First-principles data

PBEsol + non-self-consistent spin-orbit coupling on rescaled r²SCAN geometries run on hexagonal TaN (tantalum nitride) in P-6m2, hexagonal, freestanding 1.3-nm-thick (0001)-oriented thin film, 9 atomic layers thick, Ta-terminated top and bottom, top side covered with 6.7 ordered N adatoms per nm², current in the [1-100] direction at 300 K (remark: not checked against measurements; a slightly lower magnetic state may exist; for the clean film: functionals differ widely on its moments) finished: G_bal/G_bal,clean along the same crystal direction = 0.859